Simulation summary

Compound & Case & Functional & Remark & IR intensity per cell with the field normal to the surface [km/mol] \\
\hline
α-cristobalite SiO2(101) slab bearing 4.9 single silanols (≡Si-OH) per square nanometer of surface & band of the C-C stretch of CH bonded to two C and Ru (the lower in wavenumber of 2 such; one mode per cell) at the reacting site after the step O-H* + RuCpEt(CO)2 → O-Ru(C5H5)(CO)2* + C2H6, 1.6 nm² surface cell & rev-vdW-DF2 & not checked against measurements; the product may have lower forms & 1.4 \\